At the PBE+D3(BJ) level, the neutral S vacancy (V_S) (next to 4 Zn) in CdZnS2 (R3m, rhombohedral) (32-atom cell, from the pure elements) (remark: doubtful: it includes the strain energy of another functional's geometry) shows a formation energy of 4.09 eV.

At the PBEsol level, the neutral O vacancy (V_O) in Zn2SiO4 (I-42d, tetragonal) (28-atom cell, from the pure elements) shows a formation energy of 5.00 eV.

According to SevenNet-0 (machine-learned potential), the neutral Ca vacancy (V_Ca) in CaMg4O5 (R-3m, rhombohedral) (40-atom cell, from the pure elements) has a formation energy of 6.52 eV.

According to PBEsol, a neutral Nb-on-Al antisite defect (Nb_Al) in AlNbO4 (Pbcn, orthorhombic) (48-atom cell, from the pure elements) has a formation energy of 2.77 eV.

At the ADP (force field) level, a neutral Nb vacancy in Nb (Im-3m) (32-atom cell, from the pure elements) shows a formation energy of 2.62 eV. Experimentally, Nb (bcc, Im-3m) has a vacancy formation energy of 2.65 eV.

According to rSCAN, the neutral Se vacancy (V_Se) (site 2 of 2) in Pb5S2Se3 (C2/m, monoclinic) (30-atom cell, from the pure elements) (remark: doubtful: it includes the strain energy of another functional's geometry) has a formation energy of 2.39 eV.

At the TPSS level, the neutral Se vacancy (V_Se) in LiSbSe2 (R-3m, rhombohedral) (28-atom cell, from the pure elements) shows a formation energy of 1.79 eV.

According to r2SCAN+D4, the neutral Sb vacancy (V_Sb) in NaBeSb (P63/mmc, hexagonal) (under -1.6% of biaxial strain in the (0001) plane, 24-atom cell, from the pure elements) has a formation energy of 4.36 eV.

At the PBE level, a neutral Mg-on-Sn antisite defect (Mg_Sn) in ilmenite-type MgSnO3 (R-3, rhombohedral) (40-atom cell, from the pure elements) (remark: doubtful: it includes the strain energy of another functional's geometry) shows a formation energy of 1.58 eV.

According to PBE+D3(BJ), the neutral In vacancy (V_In) (site 1 of 2) in In2Al3Sb5 (Cm, monoclinic) (30-atom cell, from the pure elements) (remark: doubtful: it includes the strain energy of another functional's geometry) has a formation energy of 2.09 eV.

According to PBE, a neutral Sn vacancy (site 2 of 2) in Au3Ag3Sn2 (P-6m2) (24-atom cell, from the pure elements) (remark: doubtful: it includes the strain energy of another functional's geometry) has a formation energy of 0.15 eV.

According to MACE-MPA-0 (machine-learned potential), a neutral Ta vacancy in TaNbCo4 (F-43m) (24-atom cell, from the pure elements) has a formation energy of 2.60 eV.

At the PBE+D3 level, a neutral Ga-on-As antisite (next to 3 Ga and 1 In) in InGa2SbAs2 (P3m1) (24-atom cell, from the pure elements) shows a formation energy of 1.38 eV.

At the PBE level, the neutral O vacancy (V_O) (next to 1 Cd, 1 Mg and 2 Zn) in Mg2CdZnO4 (Pm, monoclinic) (32-atom cell, from the pure elements) shows a formation energy of 3.37 eV.

At the PET-OMat-S (machine-learned potential) level, the neutral As vacancy (V_As) (site 2 of 2) in Na2LiGaAs2 (Cmce, orthorhombic) (24-atom cell, from the pure elements) shows a formation energy of 2.14 eV.

According to SevenNet-l3i5 (machine-learned potential), the neutral O vacancy (V_O) (next to 2 Nb) in Pb2TiNbO6 (P4/mmm, tetragonal) (30-atom cell, from the pure elements) has a formation energy of 5.02 eV.

According to PBEsol, the neutral C vacancy (V_C) in YNi2B2C (I4/mmm, tetragonal) (30-atom cell, from the pure elements) has a formation energy of 0.75 eV.

At the PET-OMat-S+D3(BJ) (machine-learned potential) level, a neutral Al interstitial in Al2O3 (R3m) (35-atom cell, Al-rich) shows a formation energy of 6.20 eV.

According to PBE, a neutral Hf vacancy (5-fold site) in Hf4CN2 (I4/mmm) (35-atom cell, from the pure elements) (remark: doubtful: it includes the strain energy of another functional's geometry) has a formation energy of 4.08 eV.

At the PBE+D3 level, a neutral As interstitial in wurtzite AlAs (P63mc) (48-atom cell, As-rich) (remark: doubtful: it includes the strain energy of another functional's geometry) shows a formation energy of 2.73 eV.

At the PBEsol level, the neutral Ta vacancy (V_Ta) (site 1 of 3) in HfTa2C3 (P-3m1, trigonal) (48-atom cell, from the pure elements) shows a formation energy of 5.93 eV.

According to AM05, the neutral Pt vacancy (V_Pt) in La2PtZnGe2 (P-6m2, hexagonal) (24-atom cell, from the pure elements) (remark: doubtful: it includes the strain energy of another functional's geometry) has a formation energy of 2.12 eV.

According to rev-vdW-DF2, a neutral W-on-S antisite defect (W_S) in WSSe (P-6m2, hexagonal) (24-atom cell, from the pure elements) has a formation energy of 6.42 eV.

According to PBEsol, a neutral Cd-on-Mg antisite defect (Cd_Mg) in MgCdF4 (P4/mmm, tetragonal) (24-atom cell, from the pure elements) has a formation energy of 3.72 eV.